{"formula": "gaseous [AlH2(NH2)]2", "xc": "PBE0-D3(BJ)", "Al-H distance (centre to ligand) [Å]": 1.590, "Al-N distance (centre to ligand) [Å]": 1.956, "intrinsic atomic orbital charge on the central Al [e]": 0.82, "Bader charge on the central Al [e]": 2.34, "distance between the two central atoms [Å]": 2.816}
{"formula": "gaseous AlH(nBu)", "case": "name: butylhydridoaluminium", "xc": "ωB97X-D3(BJ)", "Al-H distance (center to ligand) [Å]": 1.610, "Al-C distance (center to ligand) [Å]": 1.974, "C-Al-H angle [degrees]": 117}
{"formula": "gaseous AlH3(PH3)", "xc": "PBE0-D3(BJ)", "Al-H distance (centre to ligand) [Å]": 1.596, "Al-P distance (centre to ligand) [Å]": 2.515, "intrinsic atomic orbital charge on the central Al [e]": 0.39, "Bader charge on the central Al [e]": 2.22}
{"formula": "gaseous AlH(NH2)⁺", "case": "singlet, cation of: amidohydridoaluminium", "xc": "ωB97X-D3(BJ)", "Al-H distance (center to ligand) [Å]": 1.543, "Al-N distance [Å]": 1.712, "H-Al-N angle [degrees]": 180}
{"formula": "gaseous AlH2(SiMe3)⁻", "case": "doublet, anion of: dihydrido(trimethylsilyl)aluminium", "xc": "ωB97X-D3(BJ)", "Al-H distance (center to ligand) [Å]": 1.635, "Al-Si distance [Å]": 2.461, "H-Al-H angle [degrees]": 112, "H-Al-Si angle [degrees]": 112}
{"formula": "homogeneous gas reaction in which Al(CH3)2Cl and Si2H6 swap ligands to yield AlH(CH3)2 and SiH3SiH2Cl", "xc": "ωB97X-D3(BJ)", "Al-H distance (new bond in the first product) [Å]": 1.59, "Al-H Mayer bond order (new bond in the first product)": 0.94, "Hirshfeld charge on the Al in the first product [e]": 0.55, "Si-Cl distance (new bond in the second product) [Å]": 2.06, "Si-Cl Mayer bond order (new bond in the second product)": 1.11, "Hirshfeld charge on the Si at the reaction site in the second product [e]": 0.25}
{"formula": "gaseous AlH(OMe)⁻", "case": "singlet, anion of: hydrido(methoxo)aluminium", "xc": "ωB97X-D3(BJ)", "Al-H distance (center to ligand) [Å]": 1.729, "Al-O distance [Å]": 1.784, "H-Al-O angle [degrees]": 97}
{"formula": "gaseous AlH2F", "xc": "PBE0-D3(BJ)", "Al-H distance (centre to ligand) [Å]": 1.574, "Al-F distance (centre to ligand) [Å]": 1.651, "intrinsic atomic orbital charge on the central Al [e]": 1.11, "Bader charge on the central Al [e]": 2.33}